Computed values

[r2SCAN] orthorhombic Ag-Cu-Co-Sn compound AgCu4CoSn2 (No. 25): net magnetization = 0.21 μB/atom
[PBEsol] Gd3Al (P4mm) (remark: not the ground state): volume = 26.2 Å³/atom
[PBEsol] trigonal Cs-K-Li-Bi compound CsK4LiBi2 (No. 156): volume = 42.7 Å³/atom
[PBEsol] monoclinic Nb-W-Mo compound NbW2Mo8 (No. 12), (010) in-plane biaxial strain of -1.6%: DOS near EF (about ±0.4 eV) = 0.546 states/eV per atom, E(ε) − E(0) = 13.94 meV per atom, mean in-plane stress (negative in compression) = -9.118 GPa
[r²SCAN+rVV10] tetragonal Ti-Co-Ir-Pt compound Ti2Co4IrPt (No. 123) (remark: doubtful: it includes the strain energy of another functional's geometry): enthalpy of formation = -0.39 eV atom⁻¹
[r²SCAN0] vacancy-ordered double perovskite Br6Cs2Te, -0.75% uniaxial deformation along [001]: theoretical minimum direct energy gap = 3.803 eV
[SCAN+rVV10] orthorhombic strontium magnesium selenide Sr2MgSe3 (No. 71): hole eff. mass (directional harmonic avg.) = 0.472 m_0
[PBEsol] rhombohedral lanthanum nickel antimonide LaNi4Sb2 (No. 166): volume = 17.1 Å³/atom
[r2SCAN] tetragonal AsO4V (No. 88): enthalpy of formation = -1.75 eV atom⁻¹
[HSE06] orthorhombic magnesium mercury sulfide MgHgS2 (No. 26): enthalpy of formation = -0.88 eV atom⁻¹
[PBEsol] MgZn3Hg2S2Se4 (Cm): volume = 23.9 Å³/atom
[PET-MAD-S 1.6 (machine-learned potential)] tetragonal Ir-Cu-Cd-Ga compound IrCuCdGa (No. 119): VRH shear modulus G = 28.98 GPa, Hill-averaged Young's modulus = 81.83 GPa, elastic constant C11 = 167.8 GPa, elastic constant C12 = 140.7 GPa, elastic constant C13 = 147.7 GPa, elastic constant C33 = 194.3 GPa
[PBEsol] La4Zn2Al (R-3m): enthalpy of formation = -0.19 eV atom⁻¹
[BEEF-vdW] tetragonal BiOPS2 (No. 129): enthalpy of formation = -0.44 eV atom⁻¹
[evGW0@PBEsol] Cu4HF3 (Pm-3m): theoretical band gap = 0.52 eV
[r²SCAN+D3(BJ)] CeNF (R-3m): theoretical band gap = 1.18 eV
[PET-OMAD-S (machine-learned potential)] rhombohedral Al3In5P4Sb4 (No. 160): volume = 27.7 Å³/atom
[r2SCAN] Ti6Bi2P (P-62m): reflectivity R(λ = 589 nm) = 51.49 %, refractive index at a wavelength of 589 nm = 2.654, optical constant k at λ = 589 nm = 2.921, refractive index at a wavelength of 193 nm = 1.609, optical constant k at λ = 193 nm = 2.566
[PBEsol+DMFT] tetragonal Mn-Fe-Al compound Mn3FeAl4 (No. 123), -4.5% uniaxial deformation along [001]: maximum dynamically screened moment of a d shell in the paramagnetic state = 2.150 Bohr magnetons, max. instantaneous d moment = 2.668 Bohr magnetons
[GLLB-SC] monoclinic C3ClN (No. 11), P = 3 GPa: hole eff. mass (directional harmonic avg.) = 1.315 m_0
[rev-vdW-DF2] orthorhombic tungsten molybdenum sulfide WMoS4 (No. 51): volume = 18.0 Å³/atom
[r2SCAN] trigonal titanium molybdenum tantalum carbide TiMoTaC3 (No. 156), P = 4 GPa: volume = 10.4 Å³/atom
[r2SCAN] orthorhombic zirconium tin nitride Zr3SnN (No. 63): lowest zone-centre optic mode frequency (negative when imaginary) = 97.94 cm^-1
[HSE06] trigonal barium iridium rhodium oxide BaIrRhO6 (No. 149), P = 2 GPa (remark: doubtful): theoretical band gap = 0.31 eV